Simulation summary

crystal	space group	system	theory	remark	result	experiment
WSSe	-	sheet, +3.2% biaxial strain in its plane	GFN1-xTB (tight binding)	-	hole effective mass mh* harmonically averaged over directions 0.971 m₀; ΔE vs. the undeformed cell 24.00 meV/atom; avg. in-plane σ2D (tension > 0) 3.708 N/m	-
zinc-blende GaP	F-43m	+2.4% biaxial strain in the (001) plane	GLLB-SC	-	hole effective mass mh* harmonically averaged over directions 0.214 m₀	unstrained GaP (sphalerite, F-43m): hole mass = 0.67 m_e
lanthanum orthoniobate	P-4m2	-	r²SCAN	-	hole effective mass mh* harmonically averaged over directions 7.680 m₀	-
TiSiC2	P63mc	-	GGA-PBEsol	doubtful	hole effective mass mh* harmonically averaged over directions 1.560 m₀	-
CdZn5S6	P3m1	(0001) plane strained biaxially by +2%	GGA-PBE	-	hole effective mass mh* harmonically averaged over directions 0.542 m₀; ΔE vs. the undeformed cell 6.226 meV/atom; half-trace of the in-plane stress tensor (compression negative) 2.443 GPa	-
LiCuBr2	P4/mmm	-	rSCAN	-	hole effective mass mh* harmonically averaged over directions 0.754 m₀	-
SnWO5	Pm	-	GGA-PBEsol	doubtful	hole effective mass mh* harmonically averaged over directions 2.067 m₀	-
K4SnS4	P-43m	(001) plane strained biaxially by +1.5%	WC	doubtful	hole effective mass mh* harmonically averaged over directions 6.089 m₀	-
GeO	Pmn21	-	MS2	-	hole effective mass mh* harmonically averaged over directions 0.500 m₀	-
dipotassium tetrabromopalladate	P4/mmm	-	GGA-PBEsol	doubtful	hole effective mass mh* harmonically averaged over directions 3.373 m₀	-
Li4NaF5	I4/mmm	shear strain of +3.38% between the [001] and [100] directions	mBJ	doubtful	hole effective mass mh* harmonically averaged over directions 3.422 m₀	-
MgZn4O5	Imm2	-	GGA-PBEsol	doubtful	hole effective mass mh* harmonically averaged over directions 0.571 m₀	-